Simulation summary

At the TASK level, an undercoordinated C atom with three Si neighbours near the interface of 4H-SiC/SiO₂ on the polar faces of the 4H-SiC (C-face (000-1) 4H-SiC under study at interface 2 with SiO₂, defect depth 0.9 Å in the 4H-SiC) (remark: one site in one model; the same calculation in HSE06 failed its lab check) shows a (0/-1) charge transition level above the VBM of 4H-SiC of 1.44 eV.